When ordered Nb3Al0.5Ga0.5 (Pm-3) is calculated with LDA (remark: doubtful: it includes the strain energy of another functional's geometry), the E_mix (ref. Nb3Al and Nb3Ga, both Pm-3n) is -3.614 meV atom⁻¹.